rev-vdW-DF2//r2SCAN+rVV10 predicts that the reaction SiF4(g) → SiF3* + F* (dissociative adsorption; SiF3 goes to the Si rest atom and F to the Si adatom) at an adatom and the nearest rest atom (bare Si and bare Si) on clean Si(111)-2×2 with adatoms (1.54 nm² cell) (remark: not checked against measurements) has an adsorption energy prior to reaction (negative values indicate binding) of -0.26 eV and a reaction energy relative to the separated reactants of -1.64 eV.
BEEF-vdW on rev-vdW-DF2 geometries predicts that an ordered monolayer of the alcohol C8H18O (R-OH → RO* + ½ H2, R = octyl) on bare Pt(111) surface (remark: this kind of calculation missed its lab check) has a surface coverage that minimizes the energy per molecule (out of 3.75, 4.28 and 5) of 3.75 molecules/nm².
PBEsol (partly with r2SCAN force constants) + T-matrix gives a substitutional Sn impurity at the As site in indium arsenide (charge +1, 2 unpaired electrons) (remark: not checked against measurements; the defect's scattering is probably a little low; a charged defect's resonance can depend on the cell's size; leaves out scattering by the defect's spin or reorientation; rough, as its electronic state depends on the k-points; the host's gap nearly or wholly closes in this functional) a lowest frequency of resonant phonon scattering, identified from phase shifts, sharp or broad of 1.2 THz.
PBEsol ΔSCF on r2SCAN geometries predicts that a substitutional F impurity at the O site complexed with a substitutional Hf impurity at the Zr site in m-zirconia (charge +1, on the O site with 3 Zr at 2.05 to 2.16 Å, atom: Hf with 6 O at 2.04 to 2.22 Å and 1 F at 2.15 Å, part of the defect) (remark: such values missed their lab check, which had only other elements; the frozen core may make Hf's shifts 10 to 20% too large) has a Hf 4f XPS chemical shift vs. Hf on the Zr site (q = 0) of 0.37 eV.